{"compound": "bare (-111) surface of monoclinic ZrO2", "system": "reaction Zr(dmae)2* + Hdmae(g) → Zr(dmae)3* + H* (on O) (dmae = 2-dimethylaminoethoxide) at a top Zr atom (originally bonded to 6 O), 1.33 nm² surface cell", "method": "HSE06-D3(BJ)//r²SCAN+rVV10", "remark": "not checked against measurements; a state may be metastable; crowded by its periodic images", "reaction energy of ligand uptake [eV]": -1.16}